DFT results

| Formula | Space group | Method | Result |
|---|---|---|---|
| Sc$_{4}$N$_{2}$S$_{3}$ | C2/m, no. 12 | r2SCAN | electron effective mass m$_{e}$* along the b direction 0.53 m₀; effective mass of electrons at an angle of 7° to the crystallographic a axis 2.2 m₀; effective electron mass at 7° to the ab-plane normal 15 m₀ |
| PaLa$_{2}$Rb$_{2}$S$_{6}$ | C2/m, no. 12 | r2SCAN+rVV10 | electron effective mass at 6° from the normal to the bc plane 2.9 m₀; electron effective mass m$_{e}$* along the b direction 3.0 m₀; electron effective mass in a direction tilted 6 degrees from the c axis 5.5 m₀ |